Computed values

- In₃Se₄ [R3̄m, #166]: r2SCAN+D3(BJ) formation energy -0.66 eV/atom